DFT results

Calculations on ordered TaV2As0.5P2.5 (Cm) with HSE06 hybrid DFT (remark: doubtful: it includes the strain energy of another functional's geometry) yield a heat of formation of -0.92 eV atom⁻¹.

With HSE06 hybrid DFT, we obtain for ZrTaAs2 (P-6m2) a heat of formation of -0.83 eV atom⁻¹.

Calculations on LaPdGaN (P4/nmm) with r2SCAN meta-GGA yield a heat of formation of -1.07 eV atom⁻¹.

Calculations on Mg2LaTaO6 (P2_1/c) with r2SCAN+D3(BJ)-ATM (remark: doubtful: it includes the strain energy of another functional's geometry) yield a heat of formation of -3.17 eV atom⁻¹.

With HSE06 hybrid DFT, we obtain for ZrMoSi2 (P21/m) a heat of formation of -0.59 eV atom⁻¹.

Calculations on Hf4AlB2Te (P-6m2) with DFT (PBEsol) yield a heat of formation of -0.57 eV atom⁻¹.

Calculations on SrSn2Ge2 (P-3m1) with WC yield a heat of formation of -0.33 eV atom⁻¹.

Calculations on SrCa2Se3 (P-3m1) with GAM yield a heat of formation of -1.64 eV atom⁻¹.

With DFT (PBEsol), we obtain for Hf3NbCN3 (Pmmm) a heat of formation of -1.51 eV atom⁻¹.

With r2SCAN meta-GGA, we obtain for CaOF (C2/m) a heat of formation of -3.23 eV atom⁻¹.

Calculations on Sc2GaAl3 (Pmm2) with optB88-vdW (remark: doubtful: it includes the strain energy of another functional's geometry) yield a heat of formation of -0.52 eV atom⁻¹.

Calculations on Ti2Pd3Ag (P4mm) with HSE06 hybrid DFT (remark: doubtful: it includes the strain energy of another functional's geometry) yield a heat of formation of -0.61 eV atom⁻¹.